First-principles data

## TaCoTe₂ in P2₁/c, sheet, number of layers: 2
r²SCAN+D3(BJ) results
DOS near EF (about ±0.2 eV): 0.454 states/eV per atom

## NiAu₄Ag(101) slab in P4/mmm, thickness t = 11.1 Å
LDA results
vacuum work function: 5.1 eV